SrTiO<sub>3</sub>–CaZrO<sub>3</sub> perovskite superlattice with (111) orientation, 1/1 cation-layer stacking, stress-free | DFT-LDA (remark: not checked against measurements) | E<sub>form</sub> from 0.5 perovskite-type SrTiO<sub>3</sub> and 0.5 perovskite-type CaZrO<sub>3</sub>: 130.4 meV per formula unit